{"compound": "methylated amorphous SiO2 with 2.8 × 10¹⁴ Si-CH3/cm² and 1.4 × 10¹⁴ OH/cm² (SiOCH model)", "system": "reaction O-[C4H12NSi]* + Ru(EtCp)2 → O-Ru(EtCp)* + [C4H12NSi]EtCp (Ru(EtCp)2 = bis(ethylcyclopentadienyl)ruthenium) at a full inhibitor layer of bis(dimethylamino)dimethylsilane (bound by SiMe2(NMe2)2 + H* → SiC4H12N* + C2H7N; 0.7 per nm²), 1.45 nm² slab cell, gas phase at 10 Pa", "method": "transition-state theory on optB88-vdW//r2SCAN+rVV10", "remark": "not checked against measurements; a higher saddle may lie on the way; from a constrained structure, not a true saddle; one patch of a glass that a learned potential made; the slab may have a lower form; with estimated vibrations", "log10 of the forward rate constant from the adsorbed state (s⁻¹) at 250 °C": -23.2}